[r2SCAN+rVV10] CsAgI2 (space group Pcca): magnetic moment per atom = 0.00 μ_B/atom
[HSEsol] CuGaSnSeS3 (space group P1): magnetic moment per atom = 0.00 μ_B/atom
[DFT (r2SCAN)] Sr2AlAsO6 (space group Fm-3m): magnetic moment per atom = 0.00 μ_B/atom
[hybrid DFT (HSE06)] Ba3GeO5 (space group I4/mcm): magnetic moment per atom = 0.00 μ_B/atom
[DFT (r2SCAN)] TiCuSi (space group P4/nmm): magnetic moment per atom = 0.00 μ_B/atom
[DFT (r2SCAN)] NiCu4Ge (space group P-3m1): magnetic moment per atom = 0.00 μ_B/atom
[r2SCAN+rVV10] NaCl-type SnTe: magnetic moment per atom = 0.00 μ_B/atom
[DFT (r2SCAN)] LiCa3Zn(PO4)3 (space group Cc): magnetic moment per atom = 0.00 μ_B/atom
[DFT (r2SCAN)] Al39HfN40 (space group Cm) (remark: the magnetic order is undecided): magnetic moment per atom = 0.01 μ_B/atom
[r2SCAN+U+rVV10] Cu2Ti5O12 (space group P-1) (remark: the magnetic order is undecided): magnetic moment per atom = 0.11 μ_B/atom
[r2SCAN+rVV10] K2MgCl4 (space group Fd-3m): magnetic moment per atom = 0.00 μ_B/atom
[hybrid DFT (HSE06)] LiMg14InSe2S14 (space group P4/mmm): magnetic moment per atom = 0.00 μ_B/atom
[r2SCAN+U] MgVO2 (space group R-3m): magnetic moment per atom = 0.00 μ_B/atom
[r2SCAN+rVV10] Ta2W2O11 (space group R-3m): magnetic moment per atom = 0.00 μ_B/atom
[r2SCAN+D4] Te3S2O15 (space group P21/m): magnetic moment per atom = 0.00 μ_B/atom
[r2SCAN+rVV10] La4Sb3N (space group I-42d): magnetic moment per atom = 0.00 μ_B/atom